Calculated properties

alpha-Al2O3 (space group R-3c), Ga on Al's site next to Mg on Al's site, charge 0, spin 1/2, about C1 symmetry, nucleus: Al with 6 O at 1.83 to 2.01 Å, 1.84 Å from the atom with the most spin by HSE06 hybrid DFT -> quadrupole coupling eQVzz/h of ²⁷Al 2.91 MHz, field-gradient asymmetry η 0.79, net spin on the atom (in its Voronoi cell) -0.008 electrons, net s spin on the atom (in its PAW sphere) -0.003 electrons, net p spin on the atom (in its PAW sphere) -0.005 electrons, net d spin on the atom (in its PAW sphere) -0.002 electrons
wurtzite AlN (space group P63mc), Zn on Al's site next to a vacancy of N, charge -1, spin 1/2, about Cs symmetry, nucleus: Al with 3 N at 1.90 to 1.94 Å, 3.11 Å from the atom with the most spin, mean of 2 alike by r2SCAN on HSE06 geometries -> quadrupole coupling eQVzz/h of ²⁷Al 6.20 MHz, net spin on the atom (in its Voronoi cell) 0.171 electrons